DFT results

According to harmonic transition-state theory on RPBE//rev-vdW-DF2, the Si2H6* → SiH3SiH2* + H* step on a NiSi(111) slab with Ni/Si termination and 1.3 iPr-amd per nm² already adsorbed (1.54 nm² cell, iPr-amd: N,N'-diisopropylacetamidinate) (remark: an adsorbed state may be short-lived; the layer rearranges into a higher form than its reference, and a lower one may exist; the barrier may be far too high, as the top wasn't joined to the reactant; no saddle, as the path falls straight to the products; the reactant is unbound in this method, so this means little) has a log10 k_fwd (s⁻¹) at 200 °C of 4.2, a log10 k_fwd (s⁻¹) at 300 °C of 5.6 and a log10 k_fwd (s⁻¹) at 400 °C of 6.5.
According to harmonic transition-state theory on RPBE//rev-vdW-DF2, the reaction Ru(cyclo[CH2CHCHCHCHCH])(PhEt)* → Ru(PhEt)* + cyclo[CH2CHCHCHCHCH]* on Ru(0001) (PhEt: ethylbenzene) (remark: an adsorbate's ring lies on the surface, and has nearly left its metal; only an estimate, as no saddle converged) has a log10 k_fwd (s⁻¹) at 200 °C of 11.4, a log10 k_fwd (s⁻¹) at 300 °C of 11.8 and a log10 k_fwd (s⁻¹) at 400 °C of 12.1.
At the harmonic transition-state theory on RPBE//rev-vdW-DF2 level, the elementary step H2O* → OH* + H* on CH2CHCH2-covered Ir(111) with 2.9 preadsorbed CH2CHCH2 per nm² (cell cross-section 1.03 nm^2) shows a log10 k_fwd (s⁻¹) at 200 °C of 2.3, a log10 k_fwd (s⁻¹) at 300 °C of 3.7, a log10 k_fwd (s⁻¹) at 400 °C of 4.7 and a log10(k_rev/s⁻¹) at 300 °C, per site at unit coverages of 8.9.
According to harmonic transition-state theory on optB88-vdW//rev-vdW-DF2, formation of cyclo[C(CC)CHCHCHCH]* and H* from cyclo[C(CHC)CHCHCHCH]* on the RuAl(110) facet with Al/Ru termination (remark: the same calculation in rev-vdW-DF2 missed its lab check on barriers) has a log10 k_fwd (s⁻¹) at 200 °C of 5.7, a log10 k_fwd (s⁻¹) at 300 °C of 7.0, a log10 k_fwd (s⁻¹) at 400 °C of 7.9 and a log10(k_rev/s⁻¹) at 300 °C, per site at unit coverages of 7.4.
At the harmonic transition-state theory on rev-vdW-DF2 level, the reaction Hf(N(CH3)2)3N* + H* → Hf(N(CH3)2)2N* + HN(CH3)2* on Hf/N-terminated HfN(100) (remark: this method missed its lab check on barriers; a much lower path may exist) shows a log10 of the forward reaction rate per site in s⁻¹ at unit coverages and 200 °C of -10.2, a log10 of the forward reaction rate per site in s⁻¹ at unit coverages and 300 °C of -6.1, a log10 of the forward reaction rate per site in s⁻¹ at unit coverages and 400 °C of -3.3 and a log10(k_rev/s⁻¹) at 300 °C, per site at unit coverages of 1.6.
At the harmonic transition-state theory on RPBE//rev-vdW-DF2 level, CH3CH2CH2C* dissociation to CH3CH2CHC* and H* on Mo/Si-terminated t-MoSi2(110) shows a log10 k_fwd (s⁻¹) at 200 °C of 8.7, a log10 k_fwd (s⁻¹) at 300 °C of 9.6, a log10 k_fwd (s⁻¹) at 400 °C of 10.2 and a log10(k_rev/s⁻¹) at 300 °C, per site at unit coverages of 10.5.
At the harmonic transition-state theory on rev-vdW-DF2 level, the reaction Rh(Cp)* → Rh(cyclo[CCHCHCHCH])* + H* on Al/Rh-terminated RhAl(110) precovered with 4.9 AlCl per nm² (1.01 nm² cell) (remark: this method missed its lab check on clean surfaces' barriers; an adsorbed state may be short-lived) shows a log10 k_fwd (s⁻¹) at 200 °C of -1.3, a log10 k_fwd (s⁻¹) at 300 °C of 1.2, a log10 k_fwd (s⁻¹) at 400 °C of 2.9 and a log10(k_rev/s⁻¹) at 300 °C, per site at unit coverages of 7.2.
According to harmonic transition-state theory on r²SCAN+rVV10//rev-vdW-DF2, the reaction Ti(cyclo[CCHCHCHCH])(Cp)* → Ti(Cp)* + cyclo[CCHCHCHCH]* on Si/Ti-terminated C54-TiSi2(131) (axes a < b < c) (remark: the same calculation in rev-vdW-DF2 missed its lab check on barriers; an adsorbate's ring lies on the surface, and has nearly left its metal; the saddle has no imaginary mode on a rigid slab) has a log10 k_fwd (s⁻¹) at 200 °C of 6.4, a log10 k_fwd (s⁻¹) at 300 °C of 7.5 and a log10 k_fwd (s⁻¹) at 400 °C of 8.3.
According to harmonic transition-state theory on RPBE//rev-vdW-DF2, the reaction SiH2I2* → SiHI2* + H* on Ni-terminated δ-Ni2Si(100) (axes b < a < c) precovered with 22.9 Ni per nm² (1.05 nm² cell) (remark: it may split as it lands; the saddle is mainly another motion than the bond's breaking; further bonds break past the saddle) has a log10 k_fwd (s⁻¹) at 200 °C of 11.5, a log10 k_fwd (s⁻¹) at 300 °C of 11.7 and a log10 k_fwd (s⁻¹) at 400 °C of 11.8.
According to harmonic transition-state theory on optB88-vdW//rev-vdW-DF2, the bond-breaking step CH3CH2I* → CH3CHI* + H* on fluorine-precovered rhodium (111), 9.9 F nm⁻² (cell cross-section 1.01 nm^2) (remark: the same calculation in rev-vdW-DF2 missed its lab check on clean surfaces' barriers) has a log10 k_fwd (s⁻¹) at 200 °C of 4.3, a log10 k_fwd (s⁻¹) at 300 °C of 5.7 and a log10 k_fwd (s⁻¹) at 400 °C of 6.7.
At the harmonic transition-state theory on rev-vdW-DF2 level, Si2Cl6(ads) → SiCl2SiCl3(ads) + Cl(ads) on CoSi2(111) (Si termination, Si precoverage 16.1 nm⁻²) (cell cross-section 1.12 nm^2) (remark: this method missed its lab check on clean surfaces' barriers; may be too fast, as any rise to the separated fragments isn't counted) shows a log10 k_fwd (s⁻¹) at 200 °C of 4.5, a log10 k_fwd (s⁻¹) at 300 °C of 5.9, a log10 k_fwd (s⁻¹) at 400 °C of 6.8 and a common logarithm of the reaction probability per molecule striking the surface from the gas at 300 °C of -7.4.
At the harmonic transition-state theory on r²SCAN+rVV10//rev-vdW-DF2 level, the elementary step Co(CH2CHCH2)(CO)3* → Co(CH2CHCH)(CO)3* + H* on CoSi(100) (Co/Si termination, CH3 precoverage 5.1 nm⁻²) (cell cross-section 1.56 nm^2) (remark: the same calculation in rev-vdW-DF2 missed its lab check on clean surfaces' barriers; the slab's lower magnetic state isn't used; may be too fast, as any rise to the separated fragments isn't counted) shows a log10 k_fwd (s⁻¹) at 200 °C of 6.9, a log10 k_fwd (s⁻¹) at 300 °C of 8.0, a log10 k_fwd (s⁻¹) at 400 °C of 8.7 and a log10 of the reactive sticking coefficient at 300 °C, neglecting site blocking by the layer of -0.5.